Computed values

Si36N22C28H54 model of a-SiCN:H at 39 at% H, reaction Si-CH3 + CH3OH → Si-OCH3 + CH4 of one molecule with one Si-CH3 bond, single typical site: bond length 1.87 Å, Si under attack with 1 N and 3 C neighbors, departing C with 3 H and 1 Si neighbors and angles to the bond of 111°, 111° and 112°; rev-vdW-DF2 on r²SCAN+rVV10 geometries (remark: not checked against measurements; the glass is a bond-switching model); energy of the pre-reaction complex relative to the gas-phase molecule and the bare glass -0.54 eV
amorphous GeS2 network, reaction S-S + HF → S-F + H-S of one molecule with one S-S bond, at one 2.05 Å bond picked as typical, with the attacked S bonded to 1 S and 1 Ge, and the leaving S to 2 S at an angle of 107° to the bond; r²SCAN on r²SCAN+rVV10 geometries (remark: not checked against measurements; a learned potential made the glass); energy of the pre-reaction complex relative to the gas-phase molecule and the bare glass -0.23 eV